Computed values

We ran DFT (PBEsol) on Hf$_3$MgN$_4$ (space group Pm$\bar{3}$m) and found that its shear modulus is 189 GPa and its Young's modulus is 456 GPa.
When PtMn$_7$N$_2$ (space group P4/mmm) is calculated with r2SCAN meta-GGA, the shear modulus is 87 GPa and the Young's modulus is 212 GPa.
When Bi$_2$Y$_2$O (space group C2/m) is calculated with r²SCAN+rVV10, the shear modulus is 30 GPa and the Young's modulus is 78 GPa.
We ran r²SCAN+rVV10 on As8S3 (space group R-3m) and found that its shear modulus is 19 GPa and its Young's modulus is 48 GPa.
We ran r2SCAN meta-GGA on SnRh$_4$Sb (space group Pmn2$_1$) and found that its shear modulus is 57 GPa and its Young's modulus is 155 GPa.
We ran r2SCAN meta-GGA on AlMg$_2$CuSe$_4$ (space group Pmn2$_1$) and found that its shear modulus is 21 GPa and its Young's modulus is 57 GPa.
We ran r²SCAN+rVV10 on laitakarite (Bi$_4$Se$_3$) (space group R$\bar{3}$m) and found that its shear modulus is 20 GPa and its Young's modulus is 51 GPa.
When Ti$_3$HfN$_4$ (space group Pm$\bar{3}$m) is calculated with r2SCAN meta-GGA, the shear modulus is 189 GPa and the Young's modulus is 467 GPa.
We ran r2SCAN meta-GGA on CdAu$_3$ (space group Pm$\bar{3}$m) and found that its shear modulus is 20 GPa and its Young's modulus is 56 GPa.
When Bi$_3$La$_5$ (space group P6$_3$/mcm) is calculated with r²SCAN+rVV10, the shear modulus is 28 GPa and the Young's modulus is 72 GPa.
We ran r2SCAN meta-GGA on SnNi$_4$As$_3$ (space group Imm2) and found that its shear modulus is 56 GPa and its Young's modulus is 149 GPa.
We ran r²SCAN+rVV10 on Co2NdGe2 (space group I4/mmm, #139) and found that its shear modulus is 74 GPa and its Young's modulus is 184 GPa.
When TlTaTi$_2$ (space group Fm$\bar{3}$m) is calculated with r2SCAN meta-GGA, the shear modulus is 54 GPa and the Young's modulus is 142 GPa.
When TiAcO$_3$ (space group Pm$\bar{3}$m) is calculated with r2SCAN meta-GGA, the shear modulus is 78 GPa and the Young's modulus is 205 GPa.
When GaIn$_3$O$_6$ (space group R3) is calculated with r²SCAN+rVV10, the shear modulus is 76 GPa and the Young's modulus is 200 GPa.
We ran r2SCAN meta-GGA on TaFeCaSrO$_6$ (space group P2$_1$) and found that its shear modulus is 88 GPa and its Young's modulus is 226 GPa.
We ran r2SCAN meta-GGA on RhZnLa$_3$S$_7$ (space group P6$_3$) and found that its shear modulus is 29 GPa and its Young's modulus is 75 GPa.
When Ir$_2$RuTe$_6$ (space group C2/m) is calculated with r2SCAN meta-GGA, the shear modulus is 58 GPa and the Young's modulus is 146 GPa.
We ran r²SCAN+rVV10 on pyrite-type CdS$_2$ and found that its shear modulus is 28 GPa and its Young's modulus is 73 GPa.
We ran r2SCAN meta-GGA on τ-boride Al$_2$Co$_{21}$B$_6$ and found that its shear modulus is 93 GPa and its Young's modulus is 245 GPa.
When La7Ni3 (space group P63mc) is calculated with r2SCAN meta-GGA, the shear modulus is 6 GPa and the Young's modulus is 17 GPa.
When MnRhGe4 (space group I4/mcm) is calculated with r2SCAN meta-GGA, the shear modulus is 38 GPa and the Young's modulus is 102 GPa.
We ran r2SCAN meta-GGA on SnNiCu$_2$O$_4$ (space group P2/m) and found that its shear modulus is 50 GPa and its Young's modulus is 134 GPa.
We ran r2SCAN meta-GGA on Pd$_2$LaBaAs$_2$ (space group P$\bar{3}$m1) and found that its shear modulus is 35 GPa and its Young's modulus is 90 GPa.